DFT results

Q: What does r²SCAN+rVV10 give for an N atom (in C12H31N4W; bonded to H, 2 C and W; donating an H bond to O) of reacted W(NtBu)2(NMe2)2 (turned into C12H31N4W (with H from the slab, on O)) on amorphous Al₂O₃ surface with OH at an areal density of 7.2 nm⁻² (coverage 0.45 per nm²) (remark: one small patch, and a learned potential made the glass; the surface is metastable, as it has a lower form; other products may be lower)?
A: The bond length N-H is 1.03 Å, the shortest bond length N-C is 1.47 Å, the longest bond length N-C is 1.48 Å, the bond length N-W is 2.23 Å, the hydrogen-bond length from H to its acceptor (donated to O) is 1.81 Å and the height above the adsorbate-free surface's top heavy atom is 0.2 Å.

Task: estimate the ωB97X-D3(BJ) result for gaseous SiMe(SH)⁺ (doublet, cation of: methyl(sulfanyl)silicon).
Answer: zero-point energy 1.259 eV, lowest harmonic wavenumber 40 cm-1 and highest harmonic wavenumber 3174 cm-1

Q: What does r2SCAN meta-GGA give for an O atom (bonded to 2 In and 2 Zn; 3.25 Å from the defect) at an O vacancy (charge +2; the missing O was bonded to 1 Ga and 3 Zn; nearest metals Ga at 1.8 Å, Zn at 2.0 Å, Zn at 2.2 Å, Zn at 2.7 Å and In at 3.6 Å) in amorphous 2:1:2 indium-gallium-zinc oxide (remark: not checked against measurements; a learned potential made the glass; without the cell's charged background, about 0.2 eV higher per unit of positive charge; with the core hole its sign may differ)?
A: The initial-state O 1s binding-energy shift (relative to its element's mean in the defect-free film) is 0.47 eV and the initial-state O 1s binding-energy shift (relative to the same atom without the defect) is -0.01 eV.

Q: What does optB88-vdW//PBE0-D3(BJ) give for the gas-phase reaction SiBr2(CH3)2 → SiBr(CH2)(CH3) + HBr (remark: not checked against measurements)?
A: The reaction enthalpy at 298 K is 306.0 kJ/mol.

Task: estimate the r²SCAN+rVV10 result for w-GaN:B with B at 8.33% of cation sites ((0001) film at -2% biaxial strain, one quasi-random Ga44B4N48 cell, lowest unconstrained path found for polarization reversal in 48 formula units).
Answer: volume per cation site (at the transition state) 21.45 Å³, c/a ratio (at the transition state) 1.724 and theoretical band gap (at the transition state) 2.38 eV

Q: What does r²SCAN+rVV10 give for Br(ads) on bare Cu(111), atomic adsorption (coverage 1.14 per nm²) (remark: this method missed its lab check)?
A: The adsorption energy (negative if bound) is -3.32 eV and the adsorption energy (against half a free Br2 molecule) is -2.15 eV.

Task: estimate the a collision-limit estimate on PBE0-D3(BJ) result for the gas-phase reaction RuCpMe(CO)2 → RuMe(CO)2 + Cp (remark: not checked against measurements).
Answer: log10 of an upper bound on the high-pressure rate constant in s⁻¹ (200 °C) -23.2, log10 of an upper bound on the high-pressure rate constant in s⁻¹ (300 °C) -15.4 and log10 of an upper bound on the high-pressure rate constant in s⁻¹ (400 °C) -10.0

Task: estimate the HSE06 hybrid DFT result for a Hf atom (bonded to 6 O at 2.02 to 2.27 Å and 1 F at 2.19 Å; bonded to the added F; 2.2 Å into the amorphous HfO2 from the interface) at an O vacancy with added 2 F (charge +2; 0.9 Å into the amorphous HfO2 from the interface) in a stack of a-HfO₂ on a-InGaZnO₄ (remark: one small model of the interface; includes a wider rearrangement of the stack; atoms move off their sites).
Answer: intrinsic-atomic-orbital (IAO) charge of Hf (ground state) 1.52 e

Task: estimate the rev-vdW-DF2 result for the reaction N2H4* → NH2NH* + H* on N/Ti-terminated TiN(100) (remark: not checked against measurements).
Answer: reaction energy (each species adsorbed separately) 0.39 eV

Task: estimate the rev-vdW-DF2 result for the elementary step CO₂* + * → CO* + O* on Al₃Ta(110) with Al termination (remark: the saddle has no imaginary mode on a rigid slab).
Answer: O-C distance in the transition state (breaking bond) 1.52 Å, net Bader charge on the adsorbate in the transition state -1.90 e and zero-point correction to the forward barrier -0.04 eV

Task: estimate the r²SCAN molecular dynamics result for a recoiling Si atom in ordered Si₀.₅Ge₀.₅ [F4̄3m, cubic] (bonded to 4 Ge, 144-atom cell at 0 K, kicked along [-1 1 0.2], 43° from pointing at a bonded neighbour, on a line that passes 0.5 Å from the Si atom 3.9 Å ahead) (remark: not checked against measurements; from the kinematics of one head-on collision with a free atom).
Answer: minimum Xe ion energy to give the threshold recoil (for any lasting damage) 19.6 eV and minimum electron energy to give the threshold recoil (for any lasting damage) 129 keV

Q: What does B2GP-PLYP-D3(BJ)//ωB97X-D3(BJ) give for the gas-phase dissociative electron attachment e⁻ + InMe3(thf) → InMe2(thf)⁻ (as loosely held pieces) + CH3 (thf: tetrahydrofuran) (remark: not checked against measurements)?
A: The thermochemical threshold energy at 0 K is 1.76 eV.

Q: What does HSE06 on r²SCAN geometries give for an O atom (bonded to 1 In, 1 Ga and 1 Zn; to 1 In, 1 Ga and 2 Zn without the defect; 2.64 Å from the defect) at an O vacancy (charge 0; the missing O was bonded to 1 In, 1 Ga and 1 Zn; nearest metals Zn at 1.6 Å, Ga at 1.9 Å, In at 1.9 Å, Ga at 2.6 Å and Ga at 3.0 Å) in amorphous InGaZnO₄ (remark: such values missed their lab check; a learned potential made the glass; the sign means little, as η is near 1)?
A: The quadrupole coupling C_Q of ¹⁷O is 3.38 MHz.

Q: What does RPA@r²SCAN on r²SCAN+rVV10 geometries give for the (101̄0) 180° domain wall in wurtzite MgS (the zigzag inversion boundary IDB*) (remark: not checked against measurements; in a short cell, with convergence untested)?
A: The wall energy is 89 mJ/m² and the barrier for the whole wall to move one step is 200.0 mJ/m².

Q: What does PBEsol on r²SCAN geometries give for an Mo atom occupying an Ta site in amorphous Ta₄N₅ (mean over sites) (remark: not checked against measurements; a learned potential made the glass; the electronic state varies in some hops; sites were chosen for an easy hop of the host's atom)?
A: The barrier to hop into a neighbouring Ta vacancy is 1.03 eV and the activation energy of the vacancy hop relative to Ta's own (barrier difference less binding) is 0.39 eV.

Q: What does r2SCAN meta-GGA give for an O atom (bonded to 3 In; 3.03 Å from the defect) at interstitial H (charge +1; as a hydroxyl; nearest metals In at 2.6 Å, In at 2.6 Å, In at 2.9 Å, In at 3.0 Å and In at 3.2 Å) in amorphous In₂O₃ (remark: not checked against measurements; a learned potential made the glass; without the cell's charged background, about 0.2 eV higher per unit of positive charge; with the core hole its sign may differ)?
A: The initial-state O 1s binding-energy shift (relative to its element's mean in the defect-free film) is 0.00 eV and the initial-state O 1s binding-energy shift (relative to the same atom without the defect) is 0.09 eV.

Q: What does r²SCAN+rVV10 give for the etch step (*O)3Si(CH3) + HF(g) + HF(g) → (*O)2SiF(CH3) + *OH + HF(g) (HF breaking the Si-O back bond, with a second HF as the proton's relay) on a-SiO₂ with Si-CH₃ species at an areal density of 4.1 nm⁻² (at the Si that starts bonded to O at 1.61, O at 1.64, O at 1.66 and C at 1.84 Å, whose 1.66 Å bond breaks, 1.45 nm² cell) (remark: one patch of a glass that a learned potential made; one site of one small amorphous model)?
A: The lower bound on the transition state's imaginary frequency is 352 cm-1.

Q: What does rev-vdW-DF2 give for the reaction TiI4(g) + 4 SiH2Cl2(g) → TiSi2(s) + 2 SiI2(g) + 8 HCl(g) (remark: this method missed its lab check, putting depositions too far uphill)?
A: The electronic reaction energy is 8.59 eV, the reaction free energy with each gas at 1 bar (200 °C) is 5.26 eV, the reaction free energy with each gas at 1 bar (300 °C) is 4.61 eV and the reaction free energy with each gas at 1 bar (400 °C) is 3.96 eV.

Task: estimate the r²SCAN+rVV10 result for SnCl₄ adsorbed on the clean W(110) surface (coverage 0.88 per nm², reacted: split into Sn (on W) and 4 × Cl (on W), 4 Sn-Cl bonds opened).
Answer: net Bader charge on the adsorbate's original atoms -2.51 e and work function change on adsorption -0.42 eV

Q: What does r2SCAN meta-GGA give for a native Ni interstitial in Al₃Ni [Pnma, orthorhombic] (in an open site, not as a dumbbell, lowest such form found)?
A: The relaxation volume (128-site supercell) is 8.8 Å³.

Task: estimate the RPBE//r²SCAN+rVV10 result for the reaction SiH3CH3(g) + H* → SiH2CH3* + H2(g) (exchange with a surface group; the two bonds swap partners) at a surface Si atom on hydrogen-covered Si(001) with a (2×1) reconstruction (2.36 nm² cell) (remark: not checked against measurements).
Answer: adsorption energy before reaction (negative if bound) 0.19 eV, reaction energy (from the separated reactants to the separated products) 0.15 eV, reaction energy (from the separated reactants to the adsorbed products, before desorption) 0.21 eV and desorption energy of the gaseous product -0.06 eV

Q: What does r²SCAN + Boltzmann transport with a constant mean free path give for HfGa2 [I41/amd] (r2SCAN structure) (remark: this method missed its lab check; a component's sign depends on the scattering that is assumed; the bands' parts of the mean Hall coefficient nearly cancel, so unequal scattering could change even its sign)?
A: The ordinary weak-field Hall coefficient at 295 K (negative if electron-like) (field along a) is 0.760 ×10⁻¹⁰ m³/C, the ordinary weak-field Hall coefficient at 295 K (negative if electron-like) (field along c) is 1.99 ×10⁻¹⁰ m³/C and the ordinary weak-field Hall coefficient at 295 K (negative if electron-like) (averaged over directions) is 1.17 ×10⁻¹⁰ m³/C.

Q: What does transition-state theory on rev-vdW-DF2//r²SCAN+rVV10 (no better than guessing on published processes) give for the initial uptake of dicarbonyl(cyclopentadienyl)cobalt after the inhibitor acetylacetone (enol) (100 Pa; a layer with a one-molecule gap in each cell wherever it stays) on bare Ru(0001) surface versus a methylated amorphous SiO₂ surface used to model SiOCH, with 2.8 Si-CH₃ and 1.4 OH per nm² (precursor at 10 Pa) (remark: this method missed its lab check on sticking probabilities; first steps on ideal surfaces, not a film's selectivity; one patch of a glass that a learned potential made; the slab may have a lower form; this approach missed its lab check on selectivity; uptake on Ru(0001) is rough)?
A: The log10 of the uptake rate on Ru(0001) over that on SiOCH (150 °C) is 18.3, the log10 of the uptake rate on Ru(0001) over that on SiOCH (250 °C) is 15.6 and the log10 of the uptake rate on Ru(0001) over that on SiOCH (350 °C) is 13.8.

Q: What does ωB97M(2)//PBE0-D3(BJ) give for the gas-phase reaction Sb(OiPr)3 → SbH(OiPr)2 + Me2CO (remark: not checked against measurements)?
A: The activation enthalpy at 298 K (one step) is 173.7 kJ/mol.

Q: What does PBE0-D3(BJ)//ωB97X-D3(BJ) give for gaseous ReO(OH)⁺ (quartet, cation of: hydroxooxorhenium) (remark: the doublet is spin-contaminated, so the true gap may differ much)?
A: The electronic energy of the doublet relative to the quartet is 0.56 eV.

Q: What does HSE06 hybrid DFT give for Pd on Si's site in beta-Si3N4 [P63/m] (net spin 1 μB at charge +1 and 2 μB at charge 0) (remark: the spin is unsure)?
A: The mass-weighted displacement ΔQ between the charge states (+1/0) is 1.78 amu^½ Å and the largest displacement of an atom between the charge states (+1/0) is 0.18 Å.

Task: estimate the r2SCAN meta-GGA result for an O atom (bonded to 4 Ga at 1.87 to 2.09 Å) in a-In-Ga-O (cation ratio In:Ga = 1:5) (defect-free, quenched sample 2) (remark: such values missed their lab check; a learned potential made the glass).
Answer: quadrupole coupling C_Q of ¹⁷O 2.35 MHz and field-gradient asymmetry η 0.71

Task: estimate the BEEF-vdW + harmonic transition-state theory on rescaled rev-vdW-DF2 geometries and vibrations result for inward diffusion of F at the Al-terminated γ-TiAl(110) surface (indices of the four-atom cell, 1.5 F atoms/nm², from its most stable site up to 2.15 Å deep to that 2.15 to 5 Å deep) (remark: not checked against measurements).
Answer: log10 of the rate constant in s⁻¹ (200 °C) 6.5, log10 of the rate constant in s⁻¹ (300 °C) 7.6 and log10 of the rate constant in s⁻¹ (400 °C) 8.4

Q: What does ωB97X-D3(BJ) give for gaseous MgH2 (name: magnesium dihydride)?
A: The harmonic wavenumber (mode 1 of 4 in ascending order) is 463 cm-1, the harmonic wavenumber (mode 2 of 4 in ascending order) is 463 cm-1, the harmonic wavenumber (mode 3 of 4 in ascending order) is 1628 cm-1 and the harmonic wavenumber (mode 4 of 4 in ascending order) is 1652 cm-1.

Task: estimate the r²SCAN+rVV10 on r²SCAN geometries result for one impact of a neutral 15 eV Ar atom on clean Mo(110) surface (incident along the normal, on a line that passes 0.87 Å from Mo at the top and 0.84 Å from Mo 2.1 Å below the top, slab at 0 K, at the moment of the greatest force on the projectile) (remark: not checked against measurements; one trajectory, not a mean).
Answer: potential energy (relative to the slab at rest and the projectile far away) 9.47 eV

Q: What does harmonic transition-state theory on rev-vdW-DF2 give for loss of a C atom from CCHC(O)CHCC* to the Rh(211) surface, leaving CCHC(O)CHC* + C* (remark: this method missed its lab check on barriers)?
A: The log10 of the forward rate constant in s⁻¹ (200 °C) is 2.4, the log10 of the forward rate constant in s⁻¹ (300 °C) is 4.3, the log10 of the forward rate constant in s⁻¹ (400 °C) is 5.6 and the log10 of the backward rate constant in s⁻¹ (300 °C, per site at unit coverages) is -0.9.

Task: estimate the r²SCAN-D4//ωB97X-D3(BJ) result for the gas-phase dissociative electron attachment e⁻ + MoCpBr2 → MoBr2⁻ + Cp (remark: not checked against measurements).
Answer: thermochemical threshold energy at 0 K 1.17 eV